Within DFT-PBE, rhombohedral AlInO₃ (aluminum indium oxide) (R3c, rhombohedral) (remark: doubtful: it includes the strain energy of another functional's geometry) is found to have a heat of formation of -2.21 eV/atom.

Within DFT-PBE, P replacing O (site 5 of 6) in monoclinic ordered KTa₀.₅Nb₀.₅O₃ (Pm, monoclinic) (16.7% P doping) (remark: doubtful: the moment doesn't fit the electron count, so bands are partly filled on this k-mesh) is found to have a total spin moment per cell of 0.667 Bohr magnetons and a largest atomic spin magnetic moment of 0.611 Bohr magnetons.

Within DFT-HSE06, wurtzite MgO (P63mc) is found to have a theoretical lowest direct bandgap of 5.082 eV. In the lab, MgO (Fm-3m) shows a band gap of 7.8 eV (direct).

Within DFT-PBEsol, the (11-20) surface of Mn2STe (R3m) (8.3 Å film) is found to have a net magnetic moment μ of 2.48 Bohr magnetons per atom.

In substituting for Sn (next to 6 Ag and 3 Sc) in ScAgSn (P31m) (1 in 9) was studied in DFT-r2SCAN, where its substitution energy E_sub equals 0.23 eV.

Within DFT-PBEsol, monoclinic Na₃BS₃ (C2/c, monoclinic) is found to have an effective mass of electrons of 1.44 mₑ.

Within DFT-PBE, Mg replacing Cd in tetragonal Pd₅CdSe (palladium cadmium selenide) (P4/mmm, tetragonal) (site fraction 1/4) is found to have a substitution energy E_sub of -0.96 eV.

monoclinic In₃PAsSb (Cm, monoclinic) was studied in DFT-PBEsol, where its lattice parameter a equals 14.45 angstrom, its lattice parameter b equals 4.355 angstrom and its c-axis lattice parameter equals 6.156 angstrom.

monoclinic ordered Na₀.₇₅Li₀.₂₅Ge₂N₃ (Cm, monoclinic) was studied in PET-OMat-S (machine-learned potential), where its VRH shear modulus G equals 78.59 GPa, its Hill-averaged Young's modulus equals 195.9 GPa, its highest Γ-point phonon frequency of the simulation cell equals 909.8 cm-1, its ΔH_mix relative to LiGe₂N₃ (Cmc21) and NaGe₂N₃ (Cmc21) equals 9.643 meV per atom, its Voigt-Reuss-Hill Poisson ratio ν_VRH equals 0.247 and its polycrystalline P-wave velocity equals 7.105 km/s.

Within DFT-PBE, monoclinic ordered Mg₀.₇₅Zn₀.₂₅O (C2/m, monoclinic) is found to have a theoretical band gap of 3.17 eV.

Sb replacing Nb in hexagonal ordered Ta₀.₅Nb₀.₅C (P6̄m2, hexagonal) (site fraction 1/8) was studied in DFT-PBE, where its substitution energy E_sub equals 5.44 eV.

Within PBE+D3(BJ), orthorhombic ordered Cd₀.₂₅Zn₀.₇₅Se₀.₁₂₅S₀.₆₂₅Te₀.₂₅ (Cmm2, orthorhombic) is found to have a ΔH_mix relative to CdZn₃Se₃Te (Pmm2) and CdZn₃S₃Te (Pmm2) of 1.920 meV per atom.